DFT results

PET-OMAD-S+D3(BJ) (machine-learned potential) run on MgCdCl2Br2 (Cm) finished: enthalpy of formation = -1.50 eV per atom
DFT (PBEsol) run on ilmenite-type ZnSnO₃ (#148), (0001) slab, 4.7-Å-thick slab finished: electron affinity = 4.22 eV
DFT-LDA run on NaNO2 (Imm2), neutral O vacancy, 32-atom cell, from the pure elements (remark: doubtful: it includes the strain energy of another functional's geometry) finished: E_form = 3.37 eV
DFT-LDA run on Sn2SiGe3 (P3m1), (11-20) surface, 6.3 Å film, hydrogen-capped (remark: doubtful: it includes the strain energy of another functional's geometry) finished: surface formation energy with respect to the bulk and H₂ molecules = 0.170 J/m^2
DFT (PBEsol) run on Hg2Zn3S4Se (Imm2), (010) surface, 5.9 Å film finished: γ_surf = 0.41 J/m^2
DFT (PBEsol) run on Fe₃Ni₂ (#12) finished: enthalpy of formation = 0.03 eV per atom
DFT (PBEsol) run on rutile HfO₂ (#136), (001) slab, 9.6-Å-thick slab (remark: doubtful) finished: calculated lowest direct band-gap energy E_dir = 3.934 eV [experimental value: bulk HfO2 (phase not stated): smallest direct gap 5.9 eV]
PBE+D3(BJ) run on ReMoS₂Te₂ (#156) finished: cell length a = 3.284 Å, length of lattice vector c = 12.86 Å
DFT (PBEsol) run on ZnSiN₂ (#160), (11-20) slab, 9.2-Å-thick slab finished: ionization energy = 5.46 eV
LAK run on B20 NiSi finished: density of states within about 0.4 eV of the Fermi energy = 0.321 states/eV per atom
DFT (PBEsol) run on AgO4I (I-42m), (100) surface, 13.0 Å film finished: γ_surf = 0.12 J/m^2
DFT (PBE) run on 1T-HfSe₂ (remark: doubtful: it includes the strain energy of another functional's geometry) finished: enthalpy of formation = -1.35 eV per atom